Simulation summary

With r2SCAN, we obtain for Cd2V3O8 [C2/m] a net magnetic moment of 0.23 μB/atom.
Calculations on In2GeSiO7 [Cm] (-1.5% biaxial strain in the (001) plane) with PBE yield a mean electron effective mass of 0.29 m_e.